Simulation summary

Q: What does r²SCAN give for Bi substituting for Hf (Bi_Hf) (site 2 of 4) in TiHf4C2N3 [No. 8] (1/12 substitution)?
A: The ΔE_sub is 8.51 eV.

Q: What does GGA-PBE give for In substituting for Si (In_Si) (next to 1 Co, 3 Si and 3 V) in Co2VSi6 [No. 164] (1/24 substitution)?
A: The ΔE_sub is 1.32 eV.

Q: What does GGA-PBE give for S substituting for Cl (S_Cl) in HCdOCl [No. 186] (1/8 substitution)?
A: The ΔE_sub is 2.70 eV.

Task: estimate the GGA-PBEsol result for Cd substituting for Au (Cd_Au) in AuPd [No. 166] (+0.8% biaxial strain in the (0001) plane (cubic {111}), 1 in 16 substituted) (remark: doubtful).
Answer: ΔE_sub -0.92 eV

Q: What does PBEsol+D3(BJ) give for Al substituting for Zn (Al_Zn) (next to 4 S) in Zn5S3Se2 [No. 119] (1/25 substitution) (remark: doubtful: it includes the strain energy of another functional's geometry)?
A: The ΔE_sub is 1.02 eV.

Task: estimate the DFT-LDA result for Cl substituting for Se (site 3 of 4) in a sheet of Ta3CrSe8 (1 in 24) (remark: doubtful).
Answer: ΔE_sub -1.10 eV

Task: estimate the PBE+D3(BJ) result for Al substituting for Zn (Al_Zn) in ZnMgO2 [No. 51] (1/8 substitution) (remark: doubtful).
Answer: ΔE_sub -2.34 eV

Task: estimate the GGA-PBEsol result for Al substituting for Si (Al_Si) in WSiC2 [No. 160] (1/7 substitution).
Answer: ΔE_sub 0.15 eV

Q: What does r²SCAN give for Zn substituting for In (Zn_In) in InCdSc6 [No. 187] (1/6 substitution)?
A: The ΔE_sub is 0.92 eV.

Q: What does PET-OMat-S (machine-learned potential) give for Al substituting for In in LiInTi2O6 [R3] (1 in 4)?
A: The ΔE_sub is -3.07 eV.

Task: estimate the r²SCAN result for Si substituting for B (Si_B) in BAl3P2As2 [No. 156] (1/4 substitution).
Answer: ΔE_sub -0.49 eV

Task: estimate the GGA-PBE result for Si substituting for As (Si_As) (site 3 of 4) in Al6PAs4Sb [No. 156] (1/16 substitution).
Answer: ΔE_sub 1.75 eV

Task: estimate the DFT-LDA result for Cl substituting for S in Sn2SSe [Pmn21] (1 in 8) (remark: doubtful: it includes the strain energy of another functional's geometry).
Answer: ΔE_sub -0.19 eV

Q: What does SevenNet-0+D3(BJ) (machine-learned potential) give for In substituting for Hf (site 2 of 2) in Hf2GeSiO8 [C2] (1 in 4)?
A: The ΔE_sub is 8.08 eV.

Q: What does GGA-PBEsol give for As substituting for Ge (As_Ge) in GeSi6C [No. 6] (1/4 substitution)?
A: The ΔE_sub is 0.39 eV.

Task: estimate the GGA-PBE result for Se substituting for Br (Se_Br) in CsBr (cesium bromide) [No. 139] (1-in-16 doping, with -1.5% equibiaxial strain parallel to (001)).
Answer: ΔE_sub 2.97 eV

Task: estimate the PBE+D3 result for Al substituting for In (Al_In) (site 2 of 2) in Ga2InN3 [No. 146] (1/4 substitution) (remark: doubtful: it includes the strain energy of another functional's geometry).
Answer: ΔE_sub -3.36 eV

Task: estimate the PET-OMat-S (machine-learned potential) result for Se substituting for P (4-fold site) in BaPd2P2 [Fmmm] (1 in 12).
Answer: ΔE_sub 0.04 eV

Task: estimate the GGA-PBE result for C substituting for N in TaNb2N3 [R32] (under -1% of biaxial strain in the (0001) plane, 1 in 12) (remark: doubtful: it includes the strain energy of another functional's geometry).
Answer: ΔE_sub 1.58 eV

Q: What does GGA-PBE give for Sc substituting for Zr (Sc_Zr) in ZrN (zirconium nitride) [No. 139] (1-in-16 doping, with +3% equibiaxial strain parallel to (001))?
A: The ΔE_sub is -0.47 eV.

Q: What does GGA-PBEsol give for P substituting for O (site 1 of 3) in PbTiO3 [Pmm2] (under +0.75% of biaxial strain in the (100) plane, 1 in 18)?
A: The ΔE_sub is 6.34 eV.

Q: What does r²SCAN give for Br substituting for S (Br_S) (5-fold site) in a sheet of Sb4S3Te3 (1/6 substitution) (remark: doubtful: it includes the strain energy of another functional's geometry)?
A: The ΔE_sub is -0.06 eV.

Task: estimate the PET-OMat-S+D3(BJ) (machine-learned potential) result for Sc substituting for Mo (Sc_Mo) (next to 6 Se) in Mo2SSe3 [No. 156] (1/8 substitution).
Answer: ΔE_sub -0.25 eV

Q: What does PET-MAD-S 1.6 (machine-learned potential) give for P substituting for C in TiTaC2 [R-3m] (1 in 14)?
A: The ΔE_sub is 1.14 eV.

Q: What does r²SCAN give for F substituting for O in thenardite (Na2SO4) [Fddd] (1 in 16)?
A: The ΔE_sub is 0.97 eV.

Task: estimate the DFT-LDA result for In substituting for Ge (In_Ge) in Pt2GeSi [No. 26] (1/8 substitution).
Answer: ΔE_sub 0.04 eV

Task: estimate the GGA-PBE result for Sb substituting for Se (Sb_Se) in Sn3SeTe2 [No. 164] (-0.75% biaxial strain in the (0001) plane (cubic {111}), 1 in 4 substituted).
Answer: ΔE_sub 0.99 eV

Q: What does GGA-PBEsol give for Se substituting for I (Se_I) (2-fold site) in Ag2TlI3 [No. 63] (1/12 substitution)?
A: The ΔE_sub is 1.59 eV.

Q: What does GGA-PBEsol give for Ge substituting for Si (Ge_Si) (next to 3 Si and 1 Sn) in SnSi3 [No. 160] (1/21 substitution)?
A: The ΔE_sub is -0.13 eV.

Task: estimate the GGA-PBE result for Na substituting for Mg (Na_Mg) (site 1 of 2) in olivine-type SnMg2S4 (1/8 substitution).
Answer: ΔE_sub 2.24 eV

Task: estimate the PBE+D3(BJ) result for Ta substituting for Mo (site 1 of 4) in Mo4S4Se3Te [P3m1] (1 in 12).
Answer: ΔE_sub -0.25 eV

Q: What does r²SCAN give for Sb substituting for Mg (Sb_Mg) (next to 1 S and 3 Te) in Mg3S2Te [No. 156] (1/12 substitution)?
A: The ΔE_sub is 3.88 eV.